{"compound": "rock-salt sodium fluoride", "space_group": "Fm-3m", "system": "Cd incorporated on the Na sublattice (Cd_{Na}), substituted fraction x = 1/16", "method": "vdW-DF2", "remark": "doubtful: a missing or small moment may come from starting with too little spin, or none", "total magnetization of the cell [μB]": 0.000, "largest local spin magnetic moment μ_spin [μB]": 0.000}
{"compound": "Pb5HfTi4O15", "space_group": "Cm", "system": "neutral Ti-on-Pb antisite (Ti_{Pb}) (site 2 of 5), 25 atoms per supercell", "method": "PBEsol+U", "total magnetization of the cell [μB]": 2, "largest local spin magnetic moment μ_spin [μB]": 1.310}
{"compound": "cubic SrTiO3", "space_group": "Pm-3m", "system": "Ta substituting for Ti, 1 in 7", "method": "PBEsol", "remark": "doubtful", "total magnetization of the cell [μB]": 0.203, "largest local spin magnetic moment μ_spin [μB]": 0.029}
{"compound": "elpasolite-type Cs2AgInF6", "system": "O incorporated on the F sublattice (O_{F}), 16.7% O-doped", "method": "PW91", "total magnetization of the cell [μB]": 0.982, "largest local spin magnetic moment μ_spin [μB]": 0.366}